Calculated properties

Task: estimate the DFT (LDA) result for Mg5CdTe6 (P31m).
Answer: computed band gap 1.87 eV

Q: What does DFT-HSE06 give for Y2AuO2 (I4/mmm)?
A: The computed band gap is 0.00 eV.

Task: estimate the DFT (LDA) result for Na2LiSb (P63/mmc).
Answer: computed band gap 0.82 eV

Q: What does DFT-r2SCAN give for NbCuNi6 (Cmmm) ((001) in-plane biaxial strain of -3%)?
A: The computed band gap is 0.00 eV.

Task: estimate the DFT (LDA) result for BaSr3SbBr5 (Imm2) ((010) in-plane biaxial strain of -0.8%).
Answer: computed band gap 1.15 eV

Task: estimate the evGW0@r2SCAN result for CdHg2ZnTe4 (P-4m2) ((110) in-plane biaxial strain of +1%).
Answer: computed band gap 0.68 eV

Task: estimate the DFT-HSE06 result for LuSbO4 (I41/a).
Answer: computed band gap 4.32 eV

Q: What does r2SCAN+D3(BJ) give for ZrSnPtTe6 (Cm)?
A: The computed band gap is 0.00 eV.

Q: What does DFT-r2SCAN give for In5As3SO2 (Pmm2) (+0.8% axial strain in the [100] direction)?
A: The computed band gap is 0.00 eV.

Q: What does r2SCAN+D3(BJ) give for HfSnTe4 (P-1)?
A: The computed band gap is 0.00 eV.

Q: What does DD-r2SCANH give for B2NP (Pmc21)?
A: The computed band gap is 1.89 eV.

Task: estimate the vdW-DF-cx result for SnSTe (R-3m) (keeping the TiSTe lattice).
Answer: computed band gap 0.00 eV

Task: estimate the DFT-HSE06 result for TiNi2 (Fd-3m).
Answer: computed band gap 0.00 eV

In the lab, SiC (phase not stated) shows a band gap of 2.3 eV (298 K, one of two polymorphs).
Q: What does HISS give for SiC (Cm)?
A: The computed band gap is 0.00 eV.

Q: What does DFT-HSE06 give for In3GaP3Sb (R3m) (+1.5% axial strain in the [1-100] direction)?
A: The computed band gap is 0.64 eV.

Q: What does DFT-HSE06 give for Ba2CuO2F2 (I4/mmm) (+3.6% shear deformation between [110] and [001])?
A: The computed band gap is 0.00 eV.

Q: What does DFT-HSE06 give for In4GaP3Sb2 (R3m)?
A: The computed band gap is 0.00 eV.

Q: What does DFT-r2SCAN give for Cs5F4Cl (C2/m) (+3.38% shear deformation between [100] and [010])?
A: The computed band gap is 5.79 eV.

Q: What does r2SCANh give for Cd5SSeTe3 (R3m)?
A: The computed band gap is 1.08 eV.

Task: estimate the DFT-HSE06 result for Ca2InPN4 (Pmn21).
Answer: computed band gap 2.12 eV

Task: estimate the DFT-HSE06 result for Li2SrS2 (P-3m1).
Answer: computed band gap 4.22 eV

Q: What does vdW-DF-C09 give for Mg4Ag3In (P4/mmm)?
A: The computed band gap is 0.00 eV.

Q: What does DFT (LDA) give for MgPSe3 (R-3)?
A: The computed band gap is 1.96 eV.

Task: estimate the DFT-HSE06 result for Li4Se3S (P3m1) (+1.8% shear deformation between [0001] and [11-20]).
Answer: computed band gap 1.27 eV